Task: estimate the PBEsol ΔSCF on r2SCAN+rVV10 geometries result for a surface Cu atom (bonded to H and 9 Cu, and to Al of the adsorbate; 0.1 Å above the adsorbate-free surface's top heavy atom) beside intact adsorbed AlHMe2 on Cu(111) (clean surface) (coverage 1.14 per nm²) (remark: its lab check passed, but had no case like this).
Answer: Fermi-referenced Cu 2p3/2 XPS binding energy calibrated to a single measured peak 933.18 eV and XPS chemical shift of Cu 2p3/2 from the substrate component 0.37 eV